When orthorhombic GaZnZr2 in Fmmm is calculated with MACE-MPA-0 (machine-learned potential) (remark: doubtful), the average volume per atom is 18.7 Å³ per atom.

When monoclinic B2Al8P2SbAs7 in Pm is calculated with PBEsol, the average volume per atom is 21.2 Å³ per atom.

When tetragonal ordered ZnSe0.5Te0.5 in I-42d is calculated with SG4, the average volume per atom is 25.0 Å³ per atom.

When orthorhombic Hg2ZnSSe2 in Cmc21 is calculated with PBEsol, the average volume per atom is 25.3 Å³ per atom.

When hexagonal Au2ScMgSi2 in P-6m2 is calculated with PBEsol, the average volume per atom is 17.2 Å³ per atom.

When orthorhombic TiSiO4 in Pmmm is calculated with revTPSS, the average volume per atom is 9.3 Å³ per atom.

We ran HSE06 on rhombohedral Ag3SbSe3Te in R3m and found that its average volume per atom is 38.1 Å³ per atom.

When orthorhombic W13NbTa2 in Amm2 is calculated with MACE-MPA-0 (machine-learned potential), the average volume per atom is 16.4 Å³ per atom.

We ran HSE06 on AgAuSn2Sb2 in P-4m2 and found that its average volume per atom is 26.3 Å³ per atom.

We ran MACE-MPA-0+D3(BJ) (machine-learned potential) on double perovskite ScCa2SbO6 and found that its average volume per atom is 12.3 Å³ per atom.

When tetragonal V4MnTi7Zr4 in I4mm is calculated with PBEsol, the average volume per atom is 16.6 Å³ per atom.

When monoclinic InCu2IrSc4 in C2/m is calculated with PBEsol, the average volume per atom is 17.8 Å³ per atom.